DFT results

1. Sc2Ge2O5 in #164: SG4 calculated band gap 0.83 eV
2. Nb4W in #87: DFT-HSE06 ΔE_f -0.01 eV/atom